First-principles data

Pd(001)/P4mm-PbTiO3(001)/Pd(001) junction in short circuit, 17 cation planes thick, ending in PbO, fcc Pd strained to fit the film, abrupt single-domain model, planes counted from the interface that the polarization points away from | r²SCAN+rVV10 (remark: not checked against measurements) | layer-resolved density of states at EF for cation layer 7: 0.00010 per eV per cation | layer-resolved density of states at EF for cation layer 8: 1.5e-05 per eV per cation | layer-resolved density of states at EF for cation layer 9: 7.9e-06 per eV per cation | layer-resolved density of states at EF for cation layer 10: 2.9e-06 per eV per cation | layer-resolved density of states at EF for cation layer 11: 6.7e-06 per eV per cation | layer-resolved density of states at EF for cation layer 12: 5.4e-05 per eV per cation